Simulation summary

LiLaPbP2 (Pmmm) / MS2 / density of states within about 0.2 eV of the Fermi level 0.268 states/eV per atom
HfTaC2 (R-3m), +2.4% uniaxial strain along [1-100] / DFT-PBE / density of states within about 0.2 eV of the Fermi level 0.281 states/eV per atom / mean Fermi velocity 7.298 10⁵ m/s / energy relative to the unstrained cell 9.751 meV/atom / uniaxial stress, positive in tension 10.95 GPa
CoCuAl6 (P-6m2) / DFT-PBE / density of states within about 0.2 eV of the Fermi level 0.373 states/eV per atom
simple cubic silicon / DFT (r2SCAN) / density of states within about 0.2 eV of the Fermi level 0.401 states/eV per atom / mean Fermi velocity 13.60 10⁵ m/s